Simulation summary

Q: What does RPBE against the same mixture give for Fe2TiSi (space group Fm-3m) (compare: mixture)?
A: The ΔE$_{RPBE}$ vs. competing-phase mixture is -112 meV/atom.

Q: What does RPBE against the same mixture give for Cu3ScAl4O12 (space group Im-3) (compare: mixture)?
A: The ΔE$_{RPBE}$ vs. competing-phase mixture is 76 meV/atom.

Task: estimate the RPBE against the same mixture result for TaSCl$_3$ (space group P$\bar{1}$) (compare: mixture).
Answer: ΔE$_{RPBE}$ vs. competing-phase mixture -5 meV/atom

Q: What does RPBE against the same mixture give for NiBO$_3$ (space group R$\bar{3}$) (compare: mixture)?
A: The ΔE$_{RPBE}$ vs. competing-phase mixture is 56 meV/atom.

Task: estimate the RPBE against the same mixture result for B2 ScCu (space group Pm-3m) (compare: mixture).
Answer: ΔE$_{RPBE}$ vs. competing-phase mixture -40 meV/atom

Task: estimate the RPBE against the same mixture result for SrBe$_2$CrN$_4$ (space group P31c) (compare: mixture).
Answer: ΔE$_{RPBE}$ vs. competing-phase mixture 41 meV/atom

Q: What does RPBE against the same mixture give for Na$_4$SrSI$_4$ (space group Pmmn) (compare: mixture)?
A: The ΔE$_{RPBE}$ vs. competing-phase mixture is 38 meV/atom.

Task: estimate the RPBE against the same mixture result for LiSrVO$_4$ (space group P2$_1$/c) (compare: mixture).
Answer: ΔE$_{RPBE}$ vs. competing-phase mixture -4 meV/atom

Task: estimate the RPBE against the same mixture result for Cu$_3$AsS$_4$ (space group I$\bar{4}$2m) (compare: mixture).
Answer: ΔE$_{RPBE}$ vs. competing-phase mixture 21 meV/atom

Q: What does RPBE against the same mixture give for Ba$_2$LaAl$_2$NbO$_9$ (space group P$\bar{3}$m1) (compare: mixture)?
A: The ΔE$_{RPBE}$ vs. competing-phase mixture is 81 meV/atom.

Q: What does RPBE against the same mixture give for ordered SrZr$_{0.5}$Ti$_{0.5}$O$_3$ (space group I4/m) (compare: mixture)?
A: The ΔE$_{RPBE}$ vs. competing-phase mixture is 12 meV/atom.

Q: What does RPBE against the same mixture give for cubic Br$_6$Cs$_2$Th (space group Fm$\bar{3}$m, cubic) (compare: mixture)?
A: The ΔE$_{RPBE}$ vs. competing-phase mixture is -169 meV/atom.

Q: What does RPBE against the same mixture give for ordered W$_{0.8}$Mo$_{0.2}$C (space group P$\bar{6}$m2) (compare: mixture)?
A: The ΔE$_{RPBE}$ vs. competing-phase mixture is 1 meV/atom.

Q: What does RPBE against the same mixture give for CaNi$_3$O$_6$ (space group C2/m) (compare: mixture)?
A: The ΔE$_{RPBE}$ vs. competing-phase mixture is -25 meV/atom.

Q: What does RPBE against the same mixture give for CdZrF$_6$ (space group Fm$\bar{3}$m) (compare: mixture)?
A: The ΔE$_{RPBE}$ vs. competing-phase mixture is -121 meV/atom.

Task: estimate the RPBE against the same mixture result for cubic Laves phase YCo2 (space group Fd-3m) (compare: mixture).
Answer: ΔE$_{RPBE}$ vs. competing-phase mixture 11 meV/atom